DFT results

With RPBE ΔSCF on r2SCAN+rVV10 geometries, we obtain for a surface Pd atom (bonded to 9 Pd, and to Cl of the adsorbate; 0.1 Å above the adsorbate-free surface's top heavy atom; one of 7 alike) beside the adsorbed product of the step MoCl5 → MoCl4* + Cl* on Pd(111) (clean surface) (coverage = 0.95/nm2) (remark: its lab check passed, but had no case like this; may be in another magnetic state; the product may have lower forms) a Pd 3d5/2 BE (vs. E_F, one-point calibration to experiment) of 334.93 eV and a Pd 3d5/2 core-level shift with respect to the substrate line of -0.15 eV.